Within rev-vdW-DF2, atomic H adsorbed on Al-terminated D023-ZrAl3(110) is found to have a q_Bader(ads) of -0.83 e, a work function shift on adsorption at 1 adsorbate per 1.47 nm² of -0.01 eV and a highest harmonic wavenumber of the adsorbate of 1036 cm⁻¹.

Within transition-state theory on RPBE with PBEsol's prefactor, a single Fe adatom at a square-microfacet (A-type) step on the Pd(111) surface (remark: the same calculation in r2SCAN+rVV10 missed its lab check on barriers; the adatom is metastable, as it's lower once it enters or rearranges the surface; the slab's magnetism may be an artefact; only a scale, as the barrier is under 3 kT) is found to have a per-path rate constant for adatom hopping on the terrace at 250 °C of 2.5e+11 s⁻¹ and a per-path rate constant for adatom hopping on the terrace at 400 °C of 4.4e+11 s⁻¹.

Within r2SCAN+rVV10, the band of the antisymmetric C-H stretch of CH3 bonded to N (mixed with the antisymmetric C-H stretch of CH3 bonded to Si; the higher in wavenumber of 2 such; 2 modes per cell) at the reacting site after the step SiMe2(NMe2)2 → SiMe2(NMe2)* + NMe2* on bare α-Al2O3(0001) (1.4 nm² cell) (remark: other bonds also changed, which the equation doesn't show; the product may have lower forms) is found to have an average length of the bonds undergoing the stretching vibration of 1.091 angstrom, a Cartesian harmonic force constant k coupling the two atoms along their bond of 30.7 eV/Å² and a share of the assigned vibration in the band of 76 %.

Re diffusion by exchange with a vacancy in hexagonal Ta2AlC (P6_3/mmc) (substituting for Al, as a complex with a vacant Al site) was studied in PBEsol on r2SCAN geometries (remark: not checked against measurements), where its solute–vacancy binding energy (positive = attractive) equals 0.06 eV.

Within G₀W₀@r2SCAN + r2SCAN relaxation energies, Ir at the Ce position in ceria (CeO2) (Fm-3m) (remark: spin-orbit coupling matters here, and is left out; less sure for a partly filled d or f shell; r2SCAN misplaces the host's 4f levels; a charge may not be stable; the host's gap may be too narrow; a doubtful quasiparticle; not converged with the cell's size; not checked against measurements) is found to have an acceptor ionization energy (0/-) of 2.46 eV.

Within r2SCAN+rVV10 with HSE06 band edges, Ti at the Al position in cubic ordered AlSb0.75As0.25 (P-43m) (chemically ordered alloy) (remark: unreliable, as a larger cell changes the relaxation energy greatly; this method missed its lab check on levels) is found to have a reorganisation energy λ for electron capture by a centre of charge +1 of 0.09 eV.

the intermediate in the aqueous cleavage of the Ta-O bond of TaO(OH)2-OTaO(OH)2 (a cluster model of Ta2O5) by HF (no further explicit waters, etchant at 1 mol/L, a path on which the metal first binds the new group; at this point: with the bond whole and a new group other than water on the metal) was studied in B3LYP-D4/C-PCM, where its Ta(central)–O(leaving) bond length equals 1.939 angstrom, its new Ta–F bond length equals 1.950 angstrom and its entering group–reaction centre–leaving group bond angle equals 177 °.

Within r2SCAN+rVV10, the ligand transfer F* + Al(C2H5)3 → C2H5* + AlF(C2H5)2, which hands C2H5 to a top Ga atom (originally bonded to 3 F and 2 O) on fluorine-passivated β-Ga2O3(010) with 11.6 fluorine atoms per nm² (1.37 nm² supercell) (remark: not checked against measurements; the surface is metastable, as it has a lower form) is found to have an energy of the lowest-energy bound state located relative to the separated reactants of -3.48 eV and a ΔE (most strongly bound state found → separated products) of 2.27 eV.

the third transition state in the aqueous cleavage of the Si-O bond of Si(OH)-O at a corner of the cube Si8O12, whose other corners bear H (a cluster model of SiO2) by acid hydrolysis with H3O⁺ (3 further explicit waters, etchant at 1 mol/L, associative path; at this point: Si-O breaks) was studied in ωB97M-V/SMD//B3LYP-D4, where its Wiberg bond order (WBO) of the silicon–oxygen bond to the leaving group equals 0.23, its IAO-derived charge of the silicon center equals 1.92 e and its charge of the departing O atom in the intrinsic atomic orbital basis equals -0.85 e.

A Ga atom (bonded to 4 O; 2.29 Å from the defect) at an O vacancy holding one H (charge -1; as H on metal; the missing O was bonded to 2 In and 1 Ga; nearest metals Ga at 1.5 Å, In at 1.8 Å, In at 2.3 Å, Ga at 3.0 Å and Ga at 3.3 Å) in amorphous In-Ga-O with In:Ga = 1:1 was studied in r2SCAN (remark: not checked against measurements; a learned potential made the glass; it may ionize in a larger cell; metals trap two of the electrons, and in HSE06 such forms are almost never as stable as charge +1; without the cell's charged background, about 0.2 eV higher per unit of positive charge; with the core hole its sign may differ), where its Ga 1s binding energy shift in the initial-state approximation, relative to the Ga mean in the pristine film equals -0.30 eV and its defect-induced initial-state shift in the Ga 1s binding energy of the same atom equals -0.02 eV.

Ir diffusion by exchange with a vacancy in trigonal ditantalum nitride (P-31m) (Ta sublattice, paired with V_Ta, rich limits at the elemental references or the onset of spontaneous vacancy formation, other compounds not considered) was studied in optB86b-vdW on r2SCAN geometries (remark: the same calculation in r2SCAN missed its lab check; diffusion in real samples may be far faster), where its activation energy of diffusion with equilibrium vacancies, Ta-rich equals 5.39 eV and its activation energy of diffusion with equilibrium vacancies, N-rich equals 3.84 eV.

gaseous LaCp2(SH) (name: bis(cyclopentadienyl)(sulfanyl)lanthanum) was studied in binary-encounter-Bethe (BEB) theory on G0W0 levels//ωB97X-D3(BJ) (remark: not checked against measurements), where its total electron-impact ionization cross section at 10 eV equals 1.52 Å², its total electron-impact ionization cross section at 12 eV equals 3.99 Å², its total electron-impact ionization cross section at 15 eV equals 8.43 Å², its total electron-impact ionization cross section at 20 eV equals 15.8 Å², its total electron-impact ionization cross section at 30 eV equals 26.0 Å² and its total electron-impact ionization cross section at 50 eV equals 33.7 Å².